Simulation summary

Crystal, Symmetry, System, Method, Remark, Result
Nb₄LiO₆, "Pmmm, no. 47", "neutral antisite Li on the Nb sublattice (Li_Nb) (site 3 of 3), 33-atom simulation cell, with respect to the elemental phases", r2SCAN, -, E_form 1.3 eV
(1 0 0) FeSO₄ surface, "Pmn2₁, no. 31", slab thickness = 11.9 Å, GAM, not the ground state; doubtful: it includes the strain energy of another functional's geometry, E_surf 0.3 J/m^2
(1 1 0) AgScSrSSe₂ surface, "Cmcm, no. 63", slab thickness = 7.7 Å, r2SCAN, -, VBM depth below vacuum 5.1 eV
(1 0 0) Rh₂Mo surface, "Pnma, no. 62", slab thickness = 4.7 Å, HSE06, doubtful: it includes the strain energy of another functional's geometry, E_surf 2.7 J/m^2
(1 1 0) Heusler AlCo₂Zr surface, -, slab thickness = 4.2 Å, HSE06, -, magnetic moment 0.4 μ_B/atom
Nb2Cu, I4/mcm, "(101) surface, 3.8 Å film", r2SCAN, -, calculated E_gap 0.0 eV
Zn3S2Se, Cmc21, "(110) surface, 3.8 Å film", r2SCAN+SOC, -, calculated Eg^dir 3.502 eV
(1 0 0) Au₂YbSi₂ surface, "I4/mmm, no. 139", slab thickness = 8.5 Å, PBEsol, -, WF 4.3 eV
In₃Se₄, "R3̄m, no. 166", "Se-site P (P_Se) (3-fold site), 1 of 16 replaced", HSE06+D3(BJ), -, energy of substitution 1.4 eV
Zn₃STe₂, "Imm2, no. 44", -, SevenNet-0+D3(BJ) (machine-learned potential), -, average volume per atom 25 Å3/atom
PdBi₂, "Pa3̄, no. 205", "Bi-site Pb (Pb_Bi), 1 of 16 replaced", optB86b-vdW, doubtful: it includes the strain energy of another functional's geometry, energy of substitution 0.2 eV
(0001) AlAg surface, "P6₃/m, no. 176", slab thickness = 9.4 Å, AM05, -, electronic density of states near the Fermi level (within about 0.2 eV) 0.282 states/eV per atom
(0 1 0) NbTa₂P surface, "Cmcm, no. 63", slab thickness = 9.6 Å, HSE06, -, WF 4.3 eV
AgBO₂, "C2/c, no. 15", -, BLYP+D3(BJ), -, ΔHf -1.6 eV per atom
(0 1 0) ordered In₀.₂Al₀.₈P₀.₄As₀.₆ surface, "Cm, no. 8", slab thickness = 4.0 Å, PET-OMat-S (machine-learned potential), -, E_surf 0.6 J/m^2
(112̄0) Zr₃C surface, "R3̄m, no. 166", slab thickness = 4.9 Å, r2SCAN, -, E_surf 2.1 J/m^2